Calculated properties

| compound | case | method | remark | thermochemical threshold at 0 K [eV] |
|---|---|---|---|---|
| gas-phase dissociative electron attachment e⁻ + MgH(OiPr) → MgH⁻ + OiPr | - | B2GP-PLYP-D3(BJ)//ωB97X-D3(BJ) | not checked against measurements | 3.55 |
| gas-phase dissociative ionization e⁻ + SiMe2I2 → SiMeI2⁺ + CH3 + 2 e⁻ | - | CCSD(T)//ωB97X-D3(BJ) | not checked against measurements | 10.71 |
| gas-phase dissociative ionization e⁻ + Mo(EtCp)2H2 → Mo(EtCp)2H + H⁺ + 2 e⁻ | - | ωB97M-V//ωB97X-D3(BJ) | not checked against measurements | 16.21 |
| the gas-phase dissociative ionization e⁻ + RhMeF → RhF + CH3⁺ + 2 e⁻ | - | CCSD(T)//ωB97X-D3(BJ) | not checked against measurements | 12.06 |
| gas-phase reaction e + MoH$_{2}$F$_{4}$ → MoH$_{2}$F$_{3}$⁺ + F + 2e with rearrangement of the fragment ion | - | B2GP-PLYP-D3(BJ)//ωB97X-D3(BJ) | not checked against measurements | 12.40 |
| the gas-phase dissociative electron attachment e⁻ + nPrCOOH → CH3CH2CH2CO + OH⁻ | parent molecule: butyric acid | CCSD(T)//ωB97X-D3(BJ) | not checked against measurements | 2.85 |
| gas-phase DEA reaction CrCl$_{3}$ + e⁻ → CrCl$_{2}$ + Cl⁻ | - | B2GP-PLYP-D3(BJ)//ωB97X-D3(BJ) | not checked against measurements | -0.64 |
| gas-phase dissociative ionization e⁻ + Al(OEt)3 → Al(OEt)2 + OEt⁺ (rearranged) + 2 e⁻ | - | ωB97M-V//ωB97X-D3(BJ) | not checked against measurements | 11.22 |
| the gas-phase dissociative ionization e⁻ + MoClBr2 → MoBr2⁺ + Cl + 2 e⁻ | - | ωB97M-V//ωB97X-D3(BJ) | not checked against measurements | 12.43 |
| the gas-phase dissociative electron attachment e⁻ + Ga(NCO)3 → Ga(NCO)2⁻ + NCO | - | r2SCAN-D4//ωB97X-D3(BJ) | not checked against measurements | 0.98 |
| gas-phase dissociative electron attachment e⁻ + SiF3(OEt) → SiF2(OEt) + F⁻ | - | PBE0-D3(BJ)//ωB97X-D3(BJ) | not checked against measurements | 3.54 |
| the gas-phase dissociative ionization e⁻ + Ru(allyl)I(CO)2 → RuI(CO)2⁺ + allyl + 2 e⁻ | - | ωB97M-V//ωB97X-D3(BJ) | not checked against measurements | 10.80 |
| the gas-phase dissociative ionization e⁻ + CrOCl2 → CrCl2⁺ + O + 2 e⁻ | - | B2GP-PLYP-D3(BJ)//ωB97X-D3(BJ) | not checked against measurements; spin-contaminated | 14.45 |
| gas-phase dissociative electron attachment e⁻ + CH3C≡CH → C2H⁻ + CH3 | parent molecule: propyne | PBE0-D3(BJ)//ωB97X-D3(BJ) | not checked against measurements | 2.56 |
| F-atom loss on electron ionization of gaseous ClF$_{5}$ (products: ClF$_{4}$⁺ + F + 2 e⁻) | - | ωB97M-V//ωB97X-D3(BJ) | not checked against measurements | 12.75 |
| the gas-phase dissociative ionization e⁻ + GeCl(NH2) → GeCl⁺ + NH2 + 2 e⁻ | - | r2SCAN-D4//ωB97X-D3(BJ) | not checked against measurements | 11.12 |
| the gas-phase dissociative ionization e⁻ + CH2NMe2 → CH3N(CH)CH3 + H⁺ + 2 e⁻ | parent molecule: dimethylaminomethyl radical | PBE0-D3(BJ)//ωB97X-D3(BJ) | not checked against measurements | 16.77 |
| Pt(PF$_{3}$)⁺ + PF$_{3}$⁻ channel in the electron-impact ion-pair dissociation of gas-phase Pt(PF$_{3}$)$_{2}$ | - | B2GP-PLYP-D3(BJ)//ωB97X-D3(BJ) | not checked against measurements | 11.17 |
| gas-phase dissociative ionization e⁻ + ZnEtI → ZnEt + I⁺ + 2 e⁻ | - | r2SCAN-D4//ωB97X-D3(BJ) | not checked against measurements | 13.79 |
| gas-phase dissociative ionization e⁻ + HfCl3(OEt) → HfCl2(OEt)⁺ + Cl + 2 e⁻ | - | r2SCAN-D4//ωB97X-D3(BJ) | not checked against measurements | 12.33 |
| the gas-phase dissociative electron attachment e⁻ + GaCl(AsH3) → Ga(AsH3) + Cl⁻ | - | r2SCAN-D4//ωB97X-D3(BJ) | not checked against measurements | 1.08 |
| gas-phase dissociative electron attachment e⁻ + WO2H(OiPr) → WO2(OiPr) + H⁻ | - | PBE0-D3(BJ)//ωB97X-D3(BJ) | not checked against measurements | 2.78 |
| O⁻ + MnO$_{2}$Cl⁺ ion-pair channel of gas-phase MnO$_{3}$Cl under electron impact | - | B2GP-PLYP-D3(BJ)//ωB97X-D3(BJ) | not checked against measurements; the double hybrid and the other functionals disagree | 17.50 |
| gas-phase dissociative ionization e⁻ + Mo(tBu)F5 → MoF5 + tBu⁺ + 2 e⁻ | - | ωB97M-V//ωB97X-D3(BJ) | not checked against measurements | 7.49 |